First-principles data

Within rev-vdW-DF2, the dissociation of adsorbed CH$_{3}$OH into adsorbed CH$_{3}$O and H on Ru(0001) with 1.3 preadsorbed Cp ligands per nm² (A = 1.59 nm²) (remark: this method missed its lab check on clean surfaces' barriers; any barrier to entering the layer is left out) is found to have an energy of the transition state relative to the gas-phase reactant of -0.06 eV.